DFT results

| Formula | System | Functional | Result |
|---|---|---|---|
| Si(100)-(2×1), with one Br on each dimer atom | etch step (*Si)2(*SiBr)SiBr + H2O(g) → (*Si)2(*SiBr)Si(OH) + HBr(g) (H2O replacing Br), 1.18 nm² cell | r2SCAN+rVV10 | equilibrium length of the product's new Si-O bond 1.64 angstrom |
| α-quartz SiO2(10-10) with 7.6 vicinal silanols per nm² | reaction O-H* + SiH3(NiPr2) → O-SiH3* + HNiPr2 (first ligand exchange), 1.31 nm² cell | r2SCAN+rVV10 | formed Si-O bond length in the final state (FS) 1.67 angstrom |